Simulation summary

| Formula | System | Theory | Remark | Result |
|---|---|---|---|---|
| reaction Rh(CH2CHCHCH2)(Cp)* + O* → Rh(CH2CHCHCH)(Cp)* + OH* on Rh(100) | - | optB88-vdW//rev-vdW-DF2 | this method puts whole depositions too far uphill; an adsorbate's ring lies on the surface, and has nearly left its metal | reaction energy with each species adsorbed separately -0.38 eV |
| Al(C2H5)Cl2* dissociating to AlCl2* + C2H5* on Al/Cu-terminated θ-CuAl2 (101) | - | r2SCAN+rVV10//rev-vdW-DF2 | this method puts whole depositions too far uphill | reaction energy with each species adsorbed separately 0.16 eV |
| (01-12) GaF$_{3}$ at the fivefold site | ligand transfer F* + SiCl2(CH3)2 → Cl* + SiFCl(CH3)2, which hands Cl to a top Ga atom (originally bonded to 5 F), 2.01 nm² cell | r2SCAN+rVV10 | not checked against measurements; the ligand ends on another atom | reaction energy from the deepest bound state found to the separated products 1.38 eV |
| α-cristobalite SiO$_{2}$(101) with 4.9 single Si-OH groups per nm² | reaction O-Sb(NMe2)2* + O → O-Sb(NMe2)(NMeCH2)* + OH (hydrogen abstraction by a radical; following O-H* + Sb(NMe2)3 → O-Sb(NMe2)2* + HNMe2; the grafted Sb is bonded to one O of the surface), 1.63 nm² cell | HSE06-D3(BJ)//r2SCAN+rVV10 | not checked against measurements | energy of reaction between isolated reactants and isolated products -0.56 eV |